Simulation summary

Task: estimate the PBEsol0 result for AlGaP2O8 (space group C2).
Answer: calculated band gap 7.60 eV

Task: estimate the r²SCAN result for TiSi (space group Cmmm) (remark: without LO-TO splitting).
Answer: ω_max(Γ) 367 cm^-1

Task: estimate the PBE result for MnZnTe₂ (space group P6̄m2).
Answer: total magnetic moment per atom 1.24 μB per atom

Q: What does PBE give for Na₂AgSn (space group P6₃/mmc) (remark: without LO-TO splitting)?
A: The ω_max(Γ) is 159 cm^-1.